Simulation summary

compound & symmetry & system & functional & remark & result \\
\hline
Mo(C6H6)(CO)3* → Mo(CO)3* + C6H6* on Mo(110) precovered with 11.4 H atoms/nm² & - & 1.75 nm² cell & rev-vdW-DF2 & this method missed its lab check on clean surfaces' barriers; the surface itself rearranges; only an estimate, as no saddle converged & activation energy from the adsorbed reactant 4.38 eV; transition-state energy referenced to the vapor-phase reactant -0.15 eV \\
α-AlF3(11-20) & - & reaction Al(HCOO)3* → Al vacancy + Al(HCOO)3(g) at a top Al atom (originally bonded to 5 F), 1.39 nm² cell & r²SCAN+rVV10 & not checked against measurements; a state may be metastable & desorption energy of the etching product 6.23 eV \\
InAlP$_2$ & P-4m2 & K$_{In}$ center & DD-RSH-CAM & - & minimum K–P interatomic distance in charge state -2 2.82 Å; magnitude of the K displacement from its lattice site for defect charge -2 0.14 Å \\
Si(100)-(2×1), with one H on each dimer atom & - & reaction Si-H* + Sb(OEt)3 → Si-Sb(OEt)2* + EtOH (ligand exchange on a hydrogen-ended surface), 1.18 nm² cell & transition-state theory on HSE06-D3(BJ)//r²SCAN+rVV10 & not checked against measurements & log10 of the rate constant in s⁻¹ from the adsorbed state at 100 °C 1.6; log10 of the rate constant in s⁻¹ from the adsorbed state at 200 °C 4.0; log10 of the rate constant in s⁻¹ from the adsorbed state at 300 °C 5.5; log10 of the rate constant in s⁻¹ from the adsorbed state at 400 °C 6.6 \\
MgZn$_3$Se$_4$ & P-43m & C$_{Mg}$ center, atomically ordered alloy & DD-RSH-CAM & - & q$_{max}$ (stable charge states) 2 e; q$_{min}$ (lowest stable charge state) -2 e \\
amorphous 2:1:2 indium-gallium-zinc oxide & - & O atom (bonded to 3 In; 2.85 Å from the defect) at an O vacancy holding one H (charge -1; as H on metal; the missing O was bonded to 3 In and 1 Ga; nearest metals Ga at 1.8 Å, In at 2.2 Å, In at 2.4 Å, In at 2.5 Å and Ga at 3.4 Å) & HSE06 on r²SCAN geometries & such values missed their lab check; a learned potential made the glass; it may ionize in a larger cell; metals trap two of the electrons, and in HSE06 such forms are almost never as stable as charge +1; the sign means little, as η is near 1 & ¹⁷O quadrupolar coupling constant C_Q 2.23 MHz \\
O-covered Rh(111) at a coverage of 12.1 O atoms/nm², starting from the clean surface & - & reaction 1/2 O2(g) → O(surface), surface unit cell of 0.75 nm² & r²SCAN+rVV10 & this method missed its lab check; a rebuilt layer, which a real surface needn't reach; r2SCAN+rVV10's magnetism here may be an artefact & integral reaction energy at this coverage, averaged from zero coverage -1.76 eV; incremental reaction energy, averaged from 8.0 per nm² up to this coverage -1.28 eV \\
Pt(111) with adsorbed cyclo-C(CH$_2$O)CHCHCHCH & - & - & optB88-vdW//rev-vdW-DF2 & the same calculation in rev-vdW-DF2 missed its lab check & formation energy relative to H$_2$O(g), CH$_4$(g) and H$_2$(g) 6.08 eV \\
the reaction HfCp2(NH)* + H* → HfCp(NH)* + CpH* on Hf/N-terminated HfN(100) & - & - & RPBE//rev-vdW-DF2 & an adsorbate's ring lies on the surface, and has nearly left its metal; the saddle is only one stage's, and another may be higher; the barrier may be far too high, as the path may not begin at the reactant's lowest pose; DFT didn't follow the whole path & barrier height from the separately adsorbed reactants 1.85 eV \\
hydrogenated amorphous silicon-carbon alloy (a-SiC:H) with 42 at.% H (model composition Si$_{40}$C$_{44}$H$_{60}$) & - & reaction Si-H + CH3OH → Si-OCH3 + H2 of one molecule with one Si-H bond, one typical site, r(Si–H) = 1.48 Å, CN of attacked Si = 1 H + 3 C, CN of leaving H = 1 Si & r²SCAN+rVV10 & this method missed its lab check on reaction energies; the glass is a bond-switching model & Δ$_r$G at 25 °C and gas partial pressures of 1 bar each, with the by-product released as a gas 0.16 eV; Δ$_r$G at 400 °C and gas partial pressures of 1 bar each, with the by-product released as a gas 0.43 eV; Δ$_r$G at 900 °C and gas partial pressures of 1 bar each, with the by-product released as a gas 0.74 eV \\
WC & P-6m2 & WC-type phase, hydrostatically compressed to 4 GPa, then stretched along [0001], other stresses kept at their preload values, stress and strain measured from the preloaded state & DFT-r2SCAN & - & separation of the tungsten–carbon neighbours most extended by the load at 0% applied tensile strain 2.192 Å; separation of the tungsten–carbon neighbours most extended by the load at 1% applied tensile strain 2.199 Å; separation of the tungsten–carbon neighbours most extended by the load at 2.5% applied tensile strain 2.210 Å; separation of the tungsten–carbon neighbours most extended by the load at 5% applied tensile strain 2.228 Å; separation of the tungsten–carbon neighbours most extended by the load at 7.5% applied tensile strain 2.247 Å; separation of the tungsten–carbon neighbours most extended by the load at 10% applied tensile strain 2.267 Å \\
reaction SiH$_2$I$_2$* → SiHI$_2$* + H* on Si-terminated PtSi(011) (axes b < a < c) precovered with 5.1 F per nm² & - & 1.58 nm² surface supercell & optB88-vdW//rev-vdW-DF2 & the same calculation in rev-vdW-DF2 missed its lab check on clean surfaces' barriers; it binds differently on the clean surface & ΔΔE_TS (covered − clean, each vs. gas phase) 0.16 eV \\
monoclinic HfO$_2$ & P2$_1$/c & nearest-neighbor F$_{O}$–Ba$_{Hf}$ pair, O site with 3 Hf ligands, mean bond length 2.08 Å, net spin moment 0 μB when the charge is +1 and 1 μB when it is 0 & DD-r²SCAN & one charge is never the lowest (negative U); from an extrapolated curve; such barriers missed their lab check, and real ones can be far lower & classical barrier to electron trapping by the defect in charge state +1, from configuration-coordinate curves 0.04 eV; nonradiative electron capture barrier in the Marcus approximation, charge state +1 before capture 0.15 eV \\
P-for-Ti substitution at the (101) twin boundary of C54-TiSi$_2$ & - & solute density 1.24 per nm², axis labels chosen so that a < b < c & LAK + Landauer transport & the same calculation in r2SCAN missed its lab check on pure metals' clean boundaries; may not be converged & solute-induced increase in specific grain boundary resistance 0.362 fΩ m²; RA product 1.33 fΩ m²; average electron reflection coefficient 46.2 %; Landauer conductance per unit cross-sectional area 0.3482 ×10¹⁵ S/m² \\
polar orthorhombic (Pca21) Hf0.5Zr0.5O2 with Be on 3.12% of the cation sites and compensating vacancies on 1.56% of the O sites & - & (001) film at -2% biaxial strain, one quasi-random Zr16Hf15BeO63 cell, uniform polarization reversal with the polar and spacer layers swapping roles & r²SCAN+rVV10 & - & mean anion displacement between the two polarization states, relative to the cations 0.531 Å; path-averaged Z* per anion -2.09 e \\
F_O defect in amorphous InGaZnO$_4$ & - & O site, d(O–Ga) = 1.83, 1.85 Å and d(O–Zn) = 1.96 Å in the pristine structure, E$_F$ = E$_{CBM}$, chemical potentials from ½F$_2$ and ½O$_2$ & DFT-HSE06 & a learned potential made the glass; not checked against measurements; one site in one model; includes a lasting rearrangement of the glass & energy of formation for charge state +1 -0.25 eV \\